DFT results

crystal, symmetry, case, method, result
Ag2TeCl6, R-3, "R-3 site ordering, fraction of unlike pairs = 67%", rev-vdW-DF2, volume per atom 25.4 Å³/atom
RuO4, C2/c, +1.5% uniaxial strain parallel to [100], HSE06+D3(BJ), computed VBM–CBM gap 3.51 eV
Pt4Ni3Fe, I4/mmm, -, EAM (force field), volume per atom 12.7 Å³/atom
Y2SiCrO8, I-4, under 2 GPa pressure, r²SCAN, volume per atom 11.2 Å³/atom
HfIr5Cd4, P4/mmm, -, PET-OMat-S (machine-learned potential), formation energy from the elements -0.01 eV atom⁻¹
Ta3TiCr2Pt2, I4mm, -, PBEsol, formation energy from the elements -0.35 eV atom⁻¹
Ir12Co2Ni, I4/m, -0.8% biaxial strain in the (001) plane, PBEsol, volume per atom 13.3 Å³/atom
IrHf5, C2/m, -, PBEsol, Debye temperature from elastic wave velocities 242.6 K
Pd9Mn2Zr, P4/mmm, +1.2% uniaxial strain parallel to [100], r²SCAN, computed VBM–CBM gap 0.00 eV
C6H7FO3, P1, -, rVV10, electron effective mass 2.45 m0
Sr3SnS, Pm-3m, -, PBEsol+SOC, formation energy from the elements -1.10 eV atom⁻¹
FeLaO3, Imma, -, PBEsol+DMFT, maximum dynamically screened moment of a d shell in the paramagnetic state 4.614 μB; largest equal-time local magnetic moment of any d shell 4.649 μB